Simulation summary

interface of K0.5Ag0.5NbO3 with BaTiO3, pseudomorphic on BiScO3(001) by a dielectric-dependent hybrid + SOC (remark: this method failed a lab check: barrier for electrons) -> CBM of BaTiO3 relative to K0.5Ag0.5NbO3 0.341 eV
Fm-3m Ag (100)/P21/c HfO2 (11-1) by r2SCAN+rVV10 (remark: this method failed a lab check: work of separation) -> ideal work of separation (W_sep) 0.791 J m⁻²